Simulation summary

| Formula | Symmetry | System | Functional | Remark | ⁷⁵As isotropic hyperfine coupling constant a_iso [MHz] | ⁷⁵As dipolar hyperfine coupling A_dip (A∥ = A_iso + 2A_dip) [MHz] |
|---|---|---|---|---|---|---|
| GaAs | - | Ag substitutional on Ga, charge -1, spin 1/2, about C1 symmetry, nucleus: As with 3 Ga at 2.42 to 2.44 Å and 1 Ag at 2.55 Å, with the most spin | DD-PBE0 on HSE06 geometries | sensitive to the k-mesh; the isotropic part lacks core polarization | 105 | 86.9 |
| wurtzite GaN | P63mc | As on N's site next to Fe on Ga's site, charge +2, spin 5/2, about Cs symmetry, nucleus: As with 1 Fe at 2.32 Å and 3 Ga at 2.35 to 2.42 Å, part of the defect, 2.32 Å from the atom with the most spin | DFT-HSE06 | a state with opposed spins is lower; not HSE06's ground state; the isotropic part lacks core polarization; in a test radical the isotropic part was over 25% off the all-electron value | 7.11 | 41.1 |